First-principles data

single-silanol-terminated (101) surface of α-cristobalite SiO₂ with a hydroxyl density of 4.9 nm⁻², etch step (*O)3SiF + H2O(g) + H2O(g) → (*O)2SiF(OH) + *OH + H2O(g) (H2O breaking the Si-O back bond, with a second H2O as the proton's relay), 1.63 nm² surface cell by HSE06-D3(BJ)//r²SCAN+rVV10 (remark: not checked against measurements; a better way to the gas may need less) -> desorption energy E_des of the volatile product 0.41 eV
Si(100)-(2×1), with one Cl on each dimer atom, etch step (*Si)SiCl3 + *Si-Cl → *Si-*Si + SiCl4(g) (SiCl4 leaving, with a neighbour's Cl; once the site has reacted with 2 Cl2), 1.18 nm² cell by r²SCAN+rVV10 (remark: this method missed its lab check on desorption; a better way to the gas may need less; includes the strain of a crowded layer) -> desorption energy of the product molecule 0.12 eV
NH₂/NH-terminated β-Si₃N₄(0001) (6.0 NH₂/nm², 6.0 NH/nm²), etch step (*N)2SiF2 + HF(g) + iPrOH(g) → (*N)SiF3 + *NH + CH3(CH(CH3)(OH))(g) (HF breaking the Si-N back bond, with iPrOH as the proton's relay; once the site has reacted with 1 HF; the site also has a dative bond to *NH2), 1.50 nm² surface cell by rev-vdW-DF2//r²SCAN+rVV10 (remark: not checked against measurements; a better way to the gas may need less) -> desorption energy E_des of the volatile product 0.52 eV
hydroxylated m-HfO₂(1̄11) (2.3 terminal OH nm⁻², 2.3 bridging OH nm⁻²), reaction O-H* + MoF6 → O-MoF5* + HF (first ligand exchange), 1.31 nm² surface cell by rev-vdW-DF2//r²SCAN+rVV10 (remark: not checked against measurements; includes a rearrangement after desorption; other bonds change too) -> desorption energy E_des (gaseous product) -0.29 eV
Si₀.₅Ge₀.₅(100)(2×1) with one Cl per dimer atom, etch step (*Ge)(*Si)SiCl2 → the surface without it + SiCl2(g) (SiCl2 leaving; once the site has reacted with 1 HCl), 1.22 nm² surface cell by HSE06-D3(BJ)//r²SCAN+rVV10 (remark: r2SCAN+rVV10 missed its lab check on desorption; includes the strain of a crowded layer; one random arrangement of the alloy; the product is barely a minimum) -> desorption energy of the product molecule 0.91 eV